Calculated properties

| Formula | Case | Functional | Remark | Result |
|---|---|---|---|---|
| macedonite (O₃PbTi) | Pb-site Ni, using elemental reference phases for the atomic chemical potentials | HSE06 | a hybrid suits this metal reservoir poorly; not checked against measurements | defect formation energy at mid-gap 0.20 eV; stable charge state q at midgap EF 0.00 e; ΔEf(q = +1) with the Fermi energy at the VBM -0.23 eV; ΔEf(q = 0) with the Fermi energy at the VBM 0.20 eV; ΔEf(q = -1) with the Fermi energy at the VBM 2.51 eV; ΔEf(q = -2) with the Fermi energy at the VBM 5.53 eV |
| bixbyite O₃Y₂ | Y-site As, Wyckoff 8a site with 6 O neighbours, mean distance 2.28 Å, chemical potentials set to the elemental phases | rev-vdW-DF2 with HSE06 band edges | not checked against measurements | defect formation energy at mid-gap 7.09 eV; stable charge state q at midgap EF 0.00 e |